formula, symmetry, method, energy above hull (E_hull) [meV per atom], crystal binding energy relative to isolated atoms [eV atom⁻¹], crystallographic density D_x [g/cm^3], SOC-corrected formation energy [eV atom⁻¹]
PbGa12O19, P63/mmc, r2SCAN, 6, 4.87, 6.73, -2.017